DFT results

Task: estimate the RPBE result for BaPbTiSnO6 in P42/mmc (-0.8% uniaxial strain along [001]) (remark: doubtful).
Answer: CBM effective mass 0.58 m0